Computed values

Calculations on a (110)-oriented slab of SeZr3 (roughly 8 Å in thickness, outermost Zr sites occupied by Ti) with DFT (PBEsol) yield a net moment of 0.11 μB per atom.
With HSE06+D3(BJ), we obtain for an ultrathin sheet of Hf2S4Se2Ta [C2/m] (4L) a density of states within about 0.2 eV of the Fermi level of 0.264 states/eV per atom.
Calculations on ZrB2 (zirconium diboride) [P-3m1] with DFT-LDA yield a density of states within about 0.4 eV of the Fermi level of 0.099 states/eV per atom.
With HISS, we obtain for the (110) surface of Li2CaBr4 [C2/m] (12.1 Å film) a theoretical smallest direct gap of 6.158 eV.
Calculations on H6MnNa2 [Fm-3m] with mTASK yield a mean electron mass of 0.66 electron masses.
With r2SCAN meta-GGA, we obtain for the (10-10) surface of Co3Ni3Cu [P63/m] (11.3 Å film) a mean distance to the nearest neighbour of 2.404 Å, a distance between the film's outermost nuclei of 10.47 Å and a shortest distance between two atoms of 2.332 Å.
With r2SCAN meta-GGA, we obtain for CuRhZnZr [F222] a lattice constant a of 5.682 Å, a lattice constant b of 5.684 Å, a lattice constant c of 7.506 Å, a density of 8.852 g/cm³, a mean distance to the nearest neighbour of 2.749 Å and a mean distance from Zr to its 12 nearest neighbours of 2.780 Å.
Calculations on an As8Pd3Rh(0001) slab [R-3] (10.4-Å-thick slab) with DFT (PBEsol) (remark: doubtful: the cells may differ in a second way, such as a distortion that only some of them made, so their differences needn't come from the stated change) yield a surface energy of 1.25 J/m².
Calculations on Sr3SeF3 [R-3] with r2SCAN meta-GGA yield a theoretical widest gap near the Fermi level of 2.187 eV and a theoretical gap between filled and empty levels of 0.945 eV.
Calculations on neutral v_Ta in FeK3O9Ta2 [P-3m1] (30-atom supercell, elemental reference states) with r²SCAN+rVV10 yield a defect formation energy of 16.45 eV.
With r2SCAN meta-GGA, we obtain for BeCuSeTe [Cc] a density of states within about 0.4 eV of the Fermi level of 0.545 states/eV per atom and an energy of mixing from Be2SeTe and Cu2SeTe in the I-42d structure of 45.91 meV/atom.
Calculations on Re_Zn in hexagonal zinc(II) sulfide (1 out of 24) with DFT-LDA yield a theoretical widest gap near the Fermi level of 1.394 eV and a theoretical gap between filled and empty levels of 0.000 eV. In the lab, undoped ZnS (2H, P63mc) shows a band gap of 3.91 eV (2 K, gap at Gamma).